First-principles data

GaMe3 adsorbed on bare ZrN(100) (coverage 0.73 per nm², intact) was studied in rev-vdW-DF2, where its shortest Ga-N bond length between adsorbate and surface equals 2.08 Å.